DFT results

Q: What does hybrid DFT (HSE06) give for the (Li<sub>Ga</sub>–Fe<sub>Ga</sub>) defect complex in wurtzite GaN (space group No. 186) (charge -2, spin 5/2, about Cs symmetry, nucleus: Ga with 4 N at 1.93 to 1.96 Å, 3.18 Å from the atom with the most spin, mean of 2 alike)?
A: The ⁶⁹Ga quadrupolar coupling constant C<sub>Q</sub> is -6.50 MHz, the asymmetry of the EFG tensor is 0.77, the spin-up minus spin-down electron count in the atom's Voronoi cell is 0.008 electrons, the N<sub>s</sub>↑ − N<sub>s</sub>↓ in the atom's PAW sphere is 0.002 electrons, the PAW-sphere p spin population of the atom is 0.004 electrons and the N<sub>d</sub>↑ − N<sub>d</sub>↓ in the atom's PAW sphere is 0.003 electrons.